First-principles data

Formula	System	Functional	Remark	Result
the reaction Ir(hfac)(CO)2* + O* → Ir(hfac)(CO)* + CO2* on Ir(111) precovered with 5.0 O per nm²	1.61 nm² cell, hfac: hexafluoroacetylacetonate	harmonic transition-state theory on optB88-vdW//rev-vdW-DF2	the same calculation in rev-vdW-DF2 missed its lab check on clean surfaces' barriers; the barrier may be far too high, as the path may not begin at the reactant's lowest pose; the barrier may be too low, as DFT didn't follow the whole path; DFT didn't follow the whole path; may be too fast, as any rise to the separated fragments isn't counted	log10 of the forward rate constant in site⁻¹ s⁻¹ at 200 °C and unit coverages -9.6; log10 of the forward rate constant in site⁻¹ s⁻¹ at 300 °C and unit coverages -5.7; log10 of the forward rate constant in site⁻¹ s⁻¹ at 400 °C and unit coverages -2.9
loss of one CH₃CH(CH₂)CH₃ ligand from Al(CH₃CH(CH₂)CH₃)3Cl* to form Al(CH₃CH(CH₂)CH₃)2Cl* + CH₃CH(CH₂)CH₃* on the aluminum/ruthenium-terminated RuAl(110) facet	-	harmonic transition-state theory on optB88-vdW//rev-vdW-DF2	the same calculation in rev-vdW-DF2 missed its lab check on barriers; a lower path, on which other bonds change too, may exist	log10 of the forward rate coefficient in s⁻¹ at 200 °C 6.3; log10 of the forward rate coefficient in s⁻¹ at 300 °C 7.5; log10 of the forward rate coefficient in s⁻¹ at 400 °C 8.4; lg(k_rev/s⁻¹) at 300 °C, site-normalised, unit coverages -2.0